Within HSEsol, ordered Sn0.2Ge0.2Si0.6 (R3m, No. 160) is found to have a theoretical band gap of 0.3 eV.
Within DFT-PBEsol, MoIr2Al (P4/mmm, No. 123) (on the lattice of MoNi2Al) is found to have a lowest optical phonon at the zone centre (negative if imaginary) of 144.0 cm⁻¹.